## monoclinic LiNbO3 in C2/m
r2SCAN meta-GGA results
remark: doubtful: it includes the strain energy of another functional's geometry
energy difference ΔE with respect to the R-3c phase: 34.55 meV atom⁻¹